First-principles data

r²SCAN+SOC run on WPt2 [Immm], (010) surface, 5.9 Å film finished: electronic density of states near the Fermi level (within about 0.2 eV) = 1.073 states/eV per atom